Q: What does r²SCAN give for the Y-Co-Al compound YCoAl₄ [Pmma]?
A: The wavelength at the reflectance minimum is 520 nm and the dip reflectance is 50 %.

Q: What does r²SCAN give for PrPtSn [Pnma]?
A: The wavelength at the reflectance minimum is 410 nm and the dip reflectance is 39 %.

Q: What does r2SCAN+rVV10 give for Zr₄GeTe₄ [C2/m]?
A: The wavelength at the reflectance minimum is 430 nm and the dip reflectance is 34 %.

Task: estimate the r2SCAN+rVV10 result for CuAg₂SbSe₄ [I4̄2m].
Answer: wavelength at the reflectance minimum 740 nm and dip reflectance 22 %

Task: estimate the r²SCAN result for the Sc-Ni-Al compound Sc₅Ni₆Al [Immm].
Answer: wavelength at the reflectance minimum 520 nm and dip reflectance 35 %

Task: estimate the r2SCAN+rVV10 result for Ag3Po2Cl2 [C2/m].
Answer: wavelength at the reflectance minimum 640 nm and dip reflectance 27 %

Task: estimate the r2SCAN+U result for lanthanum nickel oxide (LaNiO₃) [I4/mcm].
Answer: wavelength at the reflectance minimum 500 nm and dip reflectance 12 %

Q: What does r²SCAN give for Fe2RuSi [F-43m]?
A: The wavelength at the reflectance minimum is 410 nm and the dip reflectance is 45 %.

Q: What does r²SCAN give for hexagonal Ni2In [P63/mmc]?
A: The wavelength at the reflectance minimum is 470 nm and the dip reflectance is 33 %.

Q: What does r²SCAN give for the Mn-Pt-Sn compound MnPt₆Sn [P4/mmm]?
A: The wavelength at the reflectance minimum is 520 nm and the dip reflectance is 59 %.

Q: What does r²SCAN give for calcium palladium antimonide (CaPdSb) [Pnma]?
A: The wavelength at the reflectance minimum is 670 nm and the dip reflectance is 23 %.

Task: estimate the r²SCAN result for cobalt gold selenide (CoAuSe₂) [P6₃/mmc].
Answer: wavelength at the reflectance minimum 400 nm and dip reflectance 34 %

Q: What does r²SCAN give for HfPd2Al5 [I4/mmm]?
A: The wavelength at the reflectance minimum is 400 nm and the dip reflectance is 50 %.

Q: What does r²SCAN give for the Ca-Al compound Ca₄Al₅ [P6₃/mmc]?
A: The wavelength at the reflectance minimum is 410 nm and the dip reflectance is 50 %.

Q: What does r²SCAN give for the Y-Pd-Ag-In compound YPdAgIn [F4̄3m]?
A: The wavelength at the reflectance minimum is 470 nm and the dip reflectance is 26 %.

Task: estimate the r²SCAN result for the Y-Au-Zn compound YAu₃Zn₉ [C2/m].
Answer: wavelength at the reflectance minimum 480 nm and dip reflectance 51 %

Q: What does r²SCAN give for yttrium magnesium platinum phosphide (YMgPt₂P₂) [P6₃/mmc]?
A: The wavelength at the reflectance minimum is 420 nm and the dip reflectance is 28 %.

Q: What does r2SCAN+rVV10 give for La5PSe4 [I4/mmm]?
A: The wavelength at the reflectance minimum is 590 nm and the dip reflectance is 15 %.

Q: What does r²SCAN give for the Ca-Y-Mg compound Ca₂YMg₂ [Cmmm]?
A: The wavelength at the reflectance minimum is 460 nm and the dip reflectance is 45 %.

Q: What does r²SCAN give for the W-Pd-Pt compound W₂Pd₃Pt₄ [C2/m]?
A: The wavelength at the reflectance minimum is 660 nm and the dip reflectance is 59 %.

Q: What does r²SCAN give for Y6GaP2S3 [C2/m]?
A: The wavelength at the reflectance minimum is 520 nm and the dip reflectance is 26 %.

Q: What does r²SCAN give for HfRhPdSn [F-43m]?
A: The wavelength at the reflectance minimum is 660 nm and the dip reflectance is 37 %.

Task: estimate the r²SCAN result for KRh2P2 [I4/mmm].
Answer: wavelength at the reflectance minimum 740 nm and dip reflectance 30 %

Q: What does r²SCAN give for lanthanum platinum aluminum silicide (La₂Pt₄AlSi₃) [P4̄m2]?
A: The wavelength at the reflectance minimum is 530 nm and the dip reflectance is 39 %.

Task: estimate the r2SCAN+rVV10 result for Y₆PTe₅ [C2/m].
Answer: wavelength at the reflectance minimum 480 nm and dip reflectance 18 %

Task: estimate the r²SCAN result for the Mg-Rh-Ag compound Mg₅RhAg [P4/mmm].
Answer: wavelength at the reflectance minimum 510 nm and dip reflectance 58 %

Q: What does r²SCAN give for bismuth palladium platinum oxide (BiPdPtO₆) [P3̄1c]?
A: The wavelength at the reflectance minimum is 440 nm and the dip reflectance is 24 %.

Task: estimate the r²SCAN result for Sr2CuAu2 [C2/m].
Answer: wavelength at the reflectance minimum 460 nm and dip reflectance 42 %

Q: What does r²SCAN give for ZrHfCTe [R3m]?
A: The wavelength at the reflectance minimum is 470 nm and the dip reflectance is 36 %.

Q: What does r²SCAN give for the La-Mg-Cu-Zn compound La₂MgCu₄Zn₃ [P4̄m2]?
A: The wavelength at the reflectance minimum is 390 nm and the dip reflectance is 42 %.

Task: estimate the r²SCAN result for ruthenium silicide (Ru₅Si₃) [Pbam].
Answer: wavelength at the reflectance minimum 560 nm and dip reflectance 53 %

Q: What does r²SCAN give for the Y-Pt-Zn compound YPt₂Zn [Pnma]?
A: The wavelength at the reflectance minimum is 720 nm and the dip reflectance is 50 %.